Calculated properties

Hf on Si's site near the interface of monoclinic HfO2(001) on amorphous SiO2, 2.6 Å into the amorphous SiO2 from interface 2, at a site bonded to 4 O by HISS (remark: one site in one model; shallow levels aren't counted; includes a wider rearrangement of the stack; its depth differs with its charge) -> most stable charge state for E_F at the valence band maximum of monoclinic HfO2 2 e, most stable charge state with the Fermi level at the conduction-band minimum of monoclinic HfO2 0.00 e